Simulation summary

NpNi2Ge2 (space group P4/mmm), +1.5% uniaxial strain parallel to [001]
functional: SevenNet-l3i5 (machine-learned potential)
average volume per atom: 16 Å^3/atom